Calculated properties

Calculations on Cd<sub>2</sub>ZnTe<sub>2</sub>S in Cmc2<sub>1</sub> with r2SCAN+rVV10 yield a lattice thermal conductivity along the most conductive direction at room temperature (BTE, r2SCAN) of 3.80 W/(m K). With AMSET (r2SCAN's bands fitted to HSE06's, with spin-orbit coupling), we obtain for MgTeO<sub>4</sub> in P2/c (temperature: 900, bands: hse06, carriers: holes, doping: 19) an AMSET-predicted Seebeck coefficient α at n<sub>h</sub> = 10¹⁹ cm⁻³ and T = 900 K of 624 μV/K, a (S²σ)_max for hole doping (AMSET, T = 900 K) of 9.0 μW/(cm K²), a doping-optimised p-type AMSET power factor along the most favourable axis at 900 K of 17.3 μW/(cm K²), a p-type power factor anisotropy at 900 K (AMSET, best-axis peak over worst-axis value at the same doping) of 5.2 and a p-type zT_max at 900 K for an assumed κ<sub>lat</sub> of 0.66. With DD-RSH-CAM with spin-orbit coupling, we obtain for Mg<sub>3</sub>TeO<sub>6</sub> in R-3 an offset of the lowest direct gap above the band gap calculated with DD-RSH-CAM of 0.19 eV. With HSE, we obtain for CaCd<sub>2</sub>Sb<sub>2</sub> in P-3m1 a computed smallest direct band-gap energy E<sub>g</sub>,dir of 0.83 eV. With r²SCAN, we obtain for Sr<sub>2</sub>CdAs<sub>2</sub> in Cmc2<sub>1</sub> a modulus of elasticity in shear of 27 GPa and a Young's modulus E of 67 GPa. With r²SCAN, we obtain for orthorhombic MoGe<sub>2</sub> a blueshift of the highest-frequency Raman-active mode under 1% linear compression of 15.2 cm-1. With r2SCAN, from the optical spectrum, we obtain for K<sub>2</sub>Ag<sub>5</sub>In<sub>4</sub> in Fmmm an intraband plasma frequency of 4.06 eV. Calculations on Ga2SeS in P-3m1 with HSE yield a N<sub>v</sub>*K* for holes (HSE06) of 2.7, a minimum effective mass of holes over all directions at the HSE06 level of 0.19 mₑ, a m<sub>h</sub>* in the heaviest direction (HSE06) of 2.00 mₑ, a minimum vertical separation between the two highest valence bands near the VBM (HSE06) of 0.67 eV, an assured hole Fermi surface complexity factor (HSE06) of 2.7 and an assured m*<sub>DOS</sub>,h (HSE06) of 0.91 mₑ. With r2SCAN+rVV10, we obtain for ordered SnTe<sub>0.875</sub>S<sub>0.125</sub> in R3m (remark: without scattering by electrons; metallic, and in good metals electrons carry most of the heat; the lattice part leaves out scattering by electrons, so may be too high) an a-axis lattice thermal conductivity at room temperature (r2SCAN, phonon BTE) of 1.42 W/(m K), a b-axis lattice thermal conductivity at room temperature from the Boltzmann transport equation with r2SCAN of 1.42 W/(m K), a lattice thermal conductivity along [001] at room temperature obtained by solving the BTE with r2SCAN force constants of 1.46 W/(m K), a mean κ<sub>lat</sub> at room temperature with no phonon–isotope scattering (r2SCAN phonon BTE) of 1.44 W/(m K) and a lattice thermal conductivity along the most conductive direction at room temperature (BTE, r2SCAN) of 1.46 W/(m K). Calculations on HfTiN in Pmn2<sub>1</sub> (double counting: following, bands: r2scan, kelvin: 600, wavelength: 633) with r2SCAN+DMFT at 600 K with no U on the anions yield an E<sub>g</sub> from paramagnetic DMFT optics of 0.0 eV, a R(633 nm) from DMFT of 49 %, an α(633 nm) from DMFT of 52.6 per μm, a conductivity spectral weight from 0 to 0.5 eV in DMFT, normalised to its band-theory value of 96 %, a DMFT solar absorptance of a flat metal surface of 48 % and a daylight transmittance at a film thickness of 10 nm from dynamical mean-field theory of 26.7 %. With HSE, we obtain for orthorhombic ZnGeN<sub>2</sub> a N<sub>v</sub>*K* (electrons, HSE06) of 1, a HSE06 electron effective mass along the lightest direction of 0.21 mₑ, a maximum eigenvalue of the electron effective mass tensor at the HSE06 level of 0.24 mₑ, a smallest HSE06-calculated vertical energy difference between the electron band and the next band near the CB edge of 2.48 eV, an assured electron Fermi-surface complexity factor N<sub>v</sub>*K* at the HSE06 level of 1 and an assured m*<sub>DOS</sub>,e (HSE06) of 0.22 mₑ. With AMSET without the carriers' screening of phonons (r2SCAN's bands fitted to HSE06's, with spin-orbit coupling), we obtain for ScInS<sub>3</sub> in Cmc2<sub>1</sub> an AMSET-calculated hole mobility μ<sub>h</sub> at 600 K of 9 cm² V⁻¹ s⁻¹, a (S²σ)_max for hole doping (AMSET, T = 600 K) of 3.6 μW/(cm K²), an AMSET-predicted Seebeck coefficient α at n<sub>h</sub> = 10¹⁹ cm⁻³ and T = 600 K of 356 μV/K, a p-type zT_max at 600 K for an assumed κ<sub>lat</sub> of 0.18, an AMSET hole mobility along the second-best axis at 600 K of 5 cm² V⁻¹ s⁻¹ and a Fröhlich scattering rate for holes in the pristine material at 600 K of 240.4 per ps. Calculations on La<sub>3</sub>MgBi<sub>5</sub> in P6<sub>3</sub>/mcm with r²SCAN yield a width of the photon-energy range with indefinite permittivity of 0.00 eV, a chroma C* of 0.0, a lightness in CIE L*a*b* colour space of 76.2, a redness (a*) of 0.00, a b* of 0.0 and a smallest principal value of ħω_p of 2.41 eV. Calculations on Dy<sub>4</sub>Bi<sub>3</sub>Te in I4/mmm with r2SCAN+rVV10 (remark: 4f moments left out) yield a net spin moment of 0.00 μB/atom. With r2SCAN+U+rVV10, we obtain for Lu3CuO6 in P-1 a mass density of 9.42 g/cm^3 and an energy above the convex hull of competing phases of 32 meV atom⁻¹. With AMSET without the carriers' screening of phonons (r2SCAN's bands fitted to HSE06's, with spin-orbit coupling), we obtain for hexagonal Na<sub>3</sub>P in P6<sub>3</sub>/mmc a POP share of the total hole scattering rate at 600 K (pure crystal) of 92 %, a p-type power factor anisotropy at 600 K (AMSET, best-axis peak over worst-axis value at the same doping) of 4.5, a doping-optimised p-type AMSET power factor along the most favourable axis at 600 K of 11.8 μW/(cm K²), an AMSET-predicted p-type electrical conductivity at a carrier density of 10¹⁹ cm⁻³ and T = 600 K of 3 S/cm and an AMSET-calculated mobility at 600 K for a hole concentration of 10¹⁹ cm⁻³ of 2 cm² V⁻¹ s⁻¹. Calculations on NbBO4 in I41/amd with r2SCAN+rVV10 yield a modulus of elasticity in shear of 160 GPa and a Young's modulus E of 405 GPa. Calculations on BaAuZn in P6<sub>3</sub>/mmc with r2SCAN, from the Fermi surface yield a ⟨ħω_p⟩ of 4.83 eV. With Boltzmann equation in r2SCAN, with Li's mass set to 112.4, we obtain for Li<sub>2</sub>MgSnS<sub>4</sub> in I-4 (temperature: 300, mass of: Li, mass: 112.4) a relative coherence contribution to the lattice thermal conductivity at room temperature (BTE, r2SCAN, one element's mass changed) of 2.16 %, a Γ<sub>4ph</sub>/Γ<sub>total</sub> of heat-carrying phonons at room temperature (r2SCAN, BTE, mass of one element changed) of 10.6 %, a phonon mean free path at 50% cumulative lattice thermal conductivity at room temperature (BTE, r2SCAN, one element's mass changed) of 107.5 nm, a κ<sub>ph</sub>,a (300 K, r2SCAN BTE, modified mass for one atomic species) of 4.01 W/(m K), a b-axis lattice thermal conductivity at room temperature (BTE, r2SCAN) with the atomic mass of one element changed of 4.01 W/(m K) and a c-axis lattice thermal conductivity at room temperature from the Boltzmann transport equation in r2SCAN with the atomic mass of one element altered of 4.66 W/(m K). Calculations on the (110) surface of Li5NbO5 in C2/m with r²SCAN yield a γ<sub>surf</sub> of 0.61 J/m2. With r2SCANh, we obtain for Ca<sub>3</sub>ZnO<sub>4</sub> in P4/mmm a high-frequency relative permittivity of 3.72, a lowest zone-center optical phonon frequency of -172 cm-1 and a highest Γ-point phonon frequency including LO–TO splitting of 677 cm-1. With r²SCAN, we obtain for TiRhZn in P-3m1 an atomic volume of 14.4 A^3/atom. With r²SCAN, we obtain for HfGeSe in P4/nmm a width of the photon-energy range with indefinite permittivity of 0.45 eV, a chroma C* of 2, a lightness in CIE L*a*b* colour space of 70.5, a redness (a*) of -2, a b* of -2 and a smallest principal value of ħω_p of 1.07 eV. With r²SCAN, we obtain for NiPdSi2 in Pmc21 a mass density of 6.90 g/cm^3, an energy above the convex hull of competing phases of 29 meV atom⁻¹, a cohesive energy (E<sub>coh</sub>) of 5.00 eV/atom and a DOS at E<sub>F</sub> of 0.25 per eV per atom.